crystal; symmetry; system; theory; remark; result
In2AlP2Sb; Imm2; -1% biaxial strain in the (001) plane; MACE-MPA-0 (machine-learned potential); -; "ΔE vs. the undeformed cell 1.279 meV atom⁻¹; average in-plane stress (tensile positive) -0.756 GPa"
Nb4Cr4CN3; Amm2; -; SevenNet-0 (machine-learned potential); without LO-TO splitting; highest-frequency Γ mode without LO–TO splitting 597 cm⁻¹